low-density amorphous InGaZnO4 (4.75 g/cm³), In atom (bonded to 5 O at 2.09 to 2.19 Å), quenched, defect-free, sample ID 4 / r2SCAN with semicore states (remark: such values missed their lab check, which had only other elements; a learned potential made the glass; the sign means little, as η is near 1) / quadrupole coupling constant C_Q of ¹¹⁵In: 258 MHz